Within DFT (LDA), Cd1 Pd1 (P4/mmm) is found to have a density of states N(E) averaged over approximately E$_{F}$ ± 0.2 eV of 0.236 states/eV per atom and an avg. Fermi velocity v$_{F}$ of 10.84 10⁵ m/s. Ir1 Ta2 W1 (P4/mmm) was studied in DFT-r2SCAN, where its density of states N(E) averaged over approximately E$_{F}$ ± 0.2 eV equals 0.584 states/eV per atom, its VRH shear modulus G equals 91.69 GPa, its modulus of elasticity (Hill average) equals 247.5 GPa, its elastic stiffness c11 equals 375.3 GPa, its elastic stiffness c12 equals 255.6 GPa and its elastic stiffness c13 equals 190.6 GPa. Within RPBE, Al2 Ca1 Ge2 (P$\bar{3}$m1) is found to have a density of states N(E) averaged over approximately E$_{F}$ ± 0.2 eV of 0.114 states/eV per atom. ordered PdGe$_{0.5}$Si$_{0.5}$ (Pmm2) was studied in DFT-PBEsol, where its density of states N(E) averaged over approximately E$_{F}$ ± 0.2 eV equals 0.243 states/eV per atom, its avg. Fermi velocity v$_{F}$ equals 7.426 10⁵ m/s, its VRH shear modulus G equals 46.58 GPa, its modulus of elasticity (Hill average) equals 127.2 GPa, its direction-averaged Drude plasma frequency equals 5.431 eV and its directionally averaged resistivity–mean free path product equals 15.19 10⁻¹⁶ Ω m². Within WC, CuAl (P63/mmc) is found to have a density of states N(E) averaged over approximately E$_{F}$ ± 0.2 eV of 0.319 states/eV per atom and an avg. Fermi velocity v$_{F}$ of 7.309 10⁵ m/s. As1 In2 N1 (P$\bar{4}$m2) was studied in TPSS (remark: doubtful), where its density of states N(E) averaged over approximately E$_{F}$ ± 0.2 eV equals 0.146 states/eV per atom. Hg1 Y1 (Pm$\bar{3}$m) was studied in DFT-PBEsol, where its density of states N(E) averaged over approximately E$_{F}$ ± 0.2 eV equals 1.173 states/eV per atom, its avg. Fermi velocity v$_{F}$ equals 3.191 10⁵ m/s, its VRH shear modulus G equals 28.45 GPa, its modulus of elasticity (Hill average) equals 75.68 GPa, its elastic stiffness c11 equals 97.24 GPa and its elastic stiffness c12 equals 62.60 GPa. Within r2SCAN+SOC, C3 Ta1 Ti1 W1 (I4mm) is found to have a density of states N(E) averaged over approximately E$_{F}$ ± 0.2 eV of 0.292 states/eV per atom, a direction-averaged Drude plasma frequency of 6.200 eV, a Drude plasma frequency for light polarized in the basal plane of 7.081 eV, a Drude plasma energy ħω_p along the c axis of 3.881 eV, a directionally averaged resistivity–mean free path product of 9.421 10⁻¹⁶ Ω m² and a (ρλ)_ab of 7.387 10⁻¹⁶ Ω m². Ga3 In1 N1 (Pm$\bar{3}$m) was studied in DFT-PBE, where its density of states N(E) averaged over approximately E$_{F}$ ± 0.2 eV equals 0.448 states/eV per atom. CsCl-type TiRu was studied in WC, where its density of states N(E) averaged over approximately E$_{F}$ ± 0.2 eV equals 0.255 states/eV per atom and its avg. Fermi velocity v$_{F}$ equals 7.358 10⁵ m/s. Ag1 Ru1 Ti1 W1 (P4mm) was studied in r2SCAN+SOC, where its density of states N(E) averaged over approximately E$_{F}$ ± 0.2 eV equals 0.519 states/eV per atom and its avg. Fermi velocity v$_{F}$ equals 3.486 10⁵ m/s. Within DFT-PBEsol, Ga1 Ti1 (Pm$\bar{3}$m) is found to have a density of states N(E) averaged over approximately E$_{F}$ ± 0.2 eV of 1.356 states/eV per atom, an avg. Fermi velocity v$_{F}$ of 2.621 10⁵ m/s, a direction-averaged Drude plasma frequency of 4.807 eV and a directionally averaged resistivity–mean free path product of 7.546 10⁻¹⁶ Ω m².